First-principles data

N on O's site in a stack of amorphous HfO2 between W(110) electrodes, 1.1 Å from the electrode's outer plane at interface 1, at a site bonded to 1 Hf + 3 W, 8.8×10¹³ per cm²; GGA-PBEsol (remark: one site in one model); defect-to-electrode electron transfer (Bader charge analysis): -0.24; nitrogen Bader charge: -1.54 e
N-for-O substitution in a monoclinic HfO₂(010) stack with Mo(110) electrodes on both sides, interface #1, 1.4 Å from the electrode's outermost atomic layer, first shell of 2 Hf and 2 Mo, 9.4×10¹³/cm²; LAK (remark: one site in one model); defect-to-electrode electron transfer (Bader charge analysis): -0.28; nitrogen Bader charge: -1.67 e